Simulation summary

crystal	symmetry	system	functional	remark	result
bare TiN(100)	-	surface Ti atom (bonded to 5 N, and to O of the adsorbate; 0.1 Å above the adsorbate-free surface's top heavy atom) beside intact adsorbed benzaldehyde, coverage 0.86 per nm²	RPBE ΔSCF on r²SCAN+rVV10 geometries	its lab check passed, but had no case like this	ΔEB(Ti 2p3/2) relative to the substrate line 0.62 eV
amorphous InGaZnO_x (In/Ga/Zn molar ratio 4/2/3)	-	O atom (neighbours Zn at 1.93 Å (which has 4 O), Zn at 1.96 Å (5 O), In at 2.12 Å (5 O), Zn at 2.32 Å (5 O)), melt-quench model no. 4, without defects	HSE06 ΔSCF on r²SCAN geometries	not checked against measurements; a learned potential made the glass	ΔBE(O 1s) relative to the O mean in the defect-free film -0.70 eV
reaction Ni(CH3N(CH3)CH2C(CH3)O)(dmap)* → Ni(dmap)* + CH3N(CH3)CH2C(CH3)O* on Ni/Si-terminated NiSi(111)	-	dmap: 1-dimethylamino-2-propoxide	RPBE//rev-vdW-DF2	the saddle has no imaginary mode on a rigid slab; the surface itself rearranges; further bonds break past the saddle	intrinsic activation energy of the surface step, from the adsorbed reactant 0.12 eV
polar orthorhombic (Pca21) Hf0.5Zr0.5O2 with Lu on 6.25% of the cation sites and compensating vacancies on 1.56% of the O sites	-	Hf15Zr15Lu2O63 SQS (one configuration), (001) film, in-plane strain -2% biaxial, single domain, long axis labelled 1, polarization axis labelled 3 with its sense taken from the fluorite parent	DFT-LDA	not checked against measurements	piezoelectric modulus d33,f of a laterally clamped film along the surface normal -2.23 pm/V
amorphous InGaZnO_x (In/Ga/Zn molar ratio 1/1/2)	-	Zn atom (bonded to 4 O; 3.21 Å from the defect) at interstitial H (charge -1; as H on metal; nearest metals Zn at 1.6 Å, Zn at 1.9 Å, Zn at 2.6 Å, Ga at 2.8 Å and Zn at 3.2 Å)	r2SCAN meta-GGA	not checked against measurements; a learned potential made the glass; usually not the lowest form at this charge; without the cell's charged background, about 0.2 eV higher per unit of positive charge; with the core hole its sign may differ	Zn 1s BE shift (initial state only) vs. mean Zn BE of the defect-free film -0.06 eV; Zn 1s BE shift (initial state only, same atom, defective minus pristine) 0.06 eV
Fe + I system (two neutral atoms in free space)	-	state: lowest found, ratio: interaction energy / unscreened nuclear repulsion energy	scalar-relativistic r²SCAN	not checked against measurements	screening function at r = 0.7 Å 0.0231; screening function at r = 0.8 Å 0.0163; screening function at r = 0.9 Å 0.0116; screening function at r = 1 Å 0.00819; screening function at r = 1.1 Å 0.00570; screening function at r = 1.2 Å 0.00404
Si(nPr)(OMe)3 adsorbed on α-cristobalite SiO2(101) with 2.4 OSiMe3 and 2.4 OH per nm²	-	molecular adsorption, coverage 0.61 nm⁻²	r²SCAN+rVV10	distant slab atoms move, so it may depend on the cell's size; one of several forms of this termination	deformation energy of the surface 0.38 eV; E_def(adsorbate) 0.07 eV; E_int between the deformed adsorbate and surface -1.24 eV; adsorption energy contribution from nonlocal vdW correlation -0.66 eV
tetragonal (P42/nmc) Hf0.5Zr0.5O2 with Bi on 18.8% of the cation sites and compensating vacancies on 4.69% of the O sites	-	stress-free, one quasi-random Hf13Zr13Bi6O61 cell	r²SCAN+rVV10	the tetragonal cell is distorted, and is tetragonal only on average	effective number of nearest neighbors of Bi 6.2; mean Bi bond length 2.344 Å; effective number of nearest neighbors of Hf 6.6; mean Hf bond length 2.131 Å; effective number of nearest neighbors of Zr 6.6; mean Zr bond length 2.152 Å
amorphous HfO2 surface bearing 6.7 OH groups per nm²	-	reaction [I]* + HfCl4 → Cl* + [I]HfCl3* at a full inhibitor layer of iodoethane (bound by EtI → C2H5* + I*; 1.7 per nm²), less one molecule per cell,, 1.19 nm² supercell	r²SCAN+rVV10	one patch of a glass that a learned potential made	Bader partial charge on the reacting I atom in the transition-state structure -0.59 e; Bader partial charge on the reacting Cl atom in the transition-state structure -0.71 e
interstitial hydrogen in low-density amorphous InGaZnO4 (5.53 g/cm³)	-	168-atom model no. 4	HSE06 hybrid DFT	a learned potential made the glass; not checked against measurements; the RPA puts such levels lower in energy; corrected for the glass's own relaxation	conduction band minimum minus the (+1/-1) transition level from the lowest formation energy over sites in each charge state (only the hydride included for -1) -0.73 eV; energy separation EC − ET for the +1/-1 transition between the lowest-energy sites of the two charge states -0.21 eV
beta-Ga2O3	C2/m	Cu on Ga's site, in its lowest form at each charge	HSE06 hybrid DFT	the supercell may bias an open shell's anisotropy; not checked against measurements	lowest principal elastic dipole moment at charge -1 and EF = Ev (positive sign: defect expands the lattice) 1.7 eV; middle eigenvalue of the elastic dipole tensor, charge state -1, EF at the valence band maximum (positive for lattice expansion) 3.6 eV; most positive principal value of the elastic dipole tensor for charge state -1, Fermi level pinned at the VBM (positive for an expansive defect) 6.0 eV
the (10-16)[1-210] symmetric tilt grain boundary in hcp Re	-	-	r2SCAN meta-GGA	may depend on the cell's size	closest Re-Re approach 2.55 Å